{"compound": "amorphous Ga2O3", "system": "O atom (bonded to 3 Ga; 2.65 Å from the defect) at an O vacancy holding two H (charge 0; as two H on metals; the missing O was bonded to 3 Ga; nearest metals Ga at 1.9 Å, Ga at 2.2 Å, Ga at 2.6 Å, Ga at 2.7 Å and Ga at 2.9 Å)", "method": "r2SCAN meta-GGA", "remark": "such values missed their lab check; a learned potential made the glass", "C_Q (e²qQ/h) of ¹⁷O [MHz]": 4.57, "ηQ": 0.20}
{"compound": "a-InGaZnO (In:Ga:Zn = 2:3:1)", "system": "O atom (bonded to 2 Ga and 1 Zn; 1.84 Å from the defect) at interstitial H (charge -1; as a hydroxyl; nearest metals Zn at 2.3 Å, Ga at 2.5 Å, In at 2.7 Å, In at 3.0 Å and Ga at 3.1 Å)", "method": "HSE06 on r2SCAN geometries", "remark": "such values missed their lab check; a learned potential made the glass; it may ionize in a larger cell; metals trap two of the electrons, and in HSE06 such forms are almost never as stable as charge +1; includes a lasting rearrangement of the glass", "C_Q (e²qQ/h) of ¹⁷O [MHz]": -5.21}
{"compound": "amorphous In-Ga-Zn oxide (In:Ga:Zn = 5:1:6)", "system": "In atom (bonded to 6 O; 3.90 Å from the defect) at an O vacancy holding one H (charge +1; as H on metal; the missing O was bonded to 1 In and 2 Zn; nearest metals Zn at 1.9 Å, Zn at 2.0 Å, In at 2.3 Å, Zn at 2.8 Å and Zn at 3.1 Å)", "method": "r2SCAN meta-GGA", "remark": "such values missed their lab check, which had only other elements; a learned potential made the glass; includes a lasting rearrangement of the glass", "C_Q (e²qQ/h) of ¹¹⁵In [MHz]": 103, "ηQ": 0.19}
{"compound": "cubic InAl₃P₄", "space_group": "No. 215", "system": "Nb-for-In substitution (NbIn), ordered alloy", "method": "HSE06 hybrid DFT", "dNN(Nb–P) at q = +2 [angstrom]": 2.40, "off-centre displacement of the Nb atom at charge +2 [angstrom]": 0.03, "dNN(Nb–P) at q = +1 [angstrom]": 2.42, "off-centre displacement of the Nb atom at charge +1 [angstrom]": 0.02, "dNN(Nb–P) at q = 0 [angstrom]": 2.46, "off-centre displacement of the Nb atom at charge 0 [angstrom]": 0.01}
{"compound": "a-InGaZnO (In:Ga:Zn = 3:2:1)", "system": "Ga atom (bonded to 4 O; 3.98 Å from the defect) at an O vacancy holding one H (charge +1; as H on metal; the missing O was bonded to 3 In; nearest metals In at 2.0 Å, In at 2.5 Å, In at 3.2 Å, In at 3.3 Å and Ga at 3.5 Å)", "method": "LAK on r2SCAN geometries", "remark": "such values missed their lab check; a learned potential made the glass", "⁷¹Ga quadrupole coupling constant (C_Q) [MHz]": 23.5}
{"compound": "(100) slab in vacuum with 8 cation layers cleaved from bulk rock-salt MgO (space group Fm-3m)", "system": "2×2 lateral supercell (A = 35 Å²), top and bottom surfaces each carrying 4 HF", "method": "r2SCAN+rVV10", "remark": "not checked against measurements", "vertical distance from cation layer 1 to cation layer 2, counted from the surface and averaged over the upper and lower faces [angstrom]": 3.242, "vertical distance from cation layer 2 to cation layer 3, counted from the surface and averaged over the upper and lower faces [angstrom]": 2.088, "vertical distance from cation layer 3 to cation layer 4, counted from the surface and averaged over the upper and lower faces [angstrom]": 2.096, "vertical distance from cation layer 4 to cation layer 5, counted from the surface and averaged over the upper and lower faces [angstrom]": 2.096}
{"compound": "Ga at a Σ = 13 (510)[001] symmetric tilt GB in body-centred cubic Mo", "system": "solute at the Mo site with the most free volume, 1 atom per 0.76 nm²", "method": "r2SCAN meta-GGA", "remark": "this method missed its lab check", "segregation energy relative to a substitutional site in bulk Mo (negative = favorable segregation) [eV]": -0.18}
{"compound": "O vacancy near an interface of the Hf₀.₅Zr₀.₅O₂/SiO₂/Si(001) stack", "system": "0.1 Å into the amorphous SiO2 from interface 2, the first interface of SiO2 with Hf0.5Zr0.5O2, at a site bonded to 1 Hf + 1 Si + 1 Zr", "method": "r2SCAN meta-GGA", "remark": "one site in one model; not converged with the cell's size; the same calculation in HSE06 missed its lab check", "effective correlation energy U (negative for negative-U behavior), charge state +1 [eV]": 0.08}